Simulation summary

compound  symmetry  method  energy of mixing from AlAs and AlP in the F-43m structure [meV/atom]
ordered AlAs0.5P0.5  P-4m2  MACE-MPA-0 (machine-learned potential)  6.770